DFT (r2SCAN) predicts that La₂NpN₄ (space group Pbam, #55) has a magnitude of the spin contribution to the neptunium magnetic moment in the presence of SOC of 0.95 μB.

DFT (r2SCAN) predicts that Ca₂NiCu₃Ge₄ (space group P-4m2, #115) has a mean atomic volume of 17.0 A^3/atom.

DFT (r2SCAN) predicts that KMnIrAs2 (space group I-4m2) has a mean atomic volume of 21.4 A^3/atom.

DFT (r2SCAN) gives Y₂PtAu₃Al₄ (space group P-4m2, #115) (remark: metallic, and in good metals electrons carry most of the heat) a bulk/shear modulus ratio of 2.97, a P-wave velocity VP of 4.28 km/s, a speed of sound (transverse waves) of 2.06 km/s, an average elastic wave velocity vm of 2.32 km/s, a Debye temperature TD of 258 K and a minimum lattice thermal conductivity of 0.65 W m⁻¹ K⁻¹.

r²SCAN+rVV10 gives SrYSe₂ (space group R-3m, #166) an interband part of Im ε(ω) at a photon energy of 0.5 eV of 0.88, an interband part of Im ε(ω) at a photon energy of 0.75 eV of 1.1, an interband part of Im ε(ω) at a photon energy of 1 eV of 8.2, an interband part of Im ε(ω) at a photon energy of 1.25 eV of 3.1, an interband part of Im ε(ω) at a photon energy of 1.5 eV of 1.7 and an interband part of Im ε(ω) at a photon energy of 2 eV of 1.1.

DFT (r2SCAN) gives Bi3ScO6 (space group P21/c) a calculated lowest direct energy gap with spin–orbit effects of 2.43 eV.

r²SCAN+U predicts that Cr₂TcAsO₆ (space group P1, #1) has an E_hull of 270 meV atom⁻¹ and a ρ of 5.42 g/cm^3.

r²SCAN+U predicts that CoVO3 (space group P-1) has a Bader partial charge averaged over Co sites of 1.44 e, a Bader partial charge averaged over V sites of 2.18 e and a Bader partial charge averaged over O sites of -1.21 e.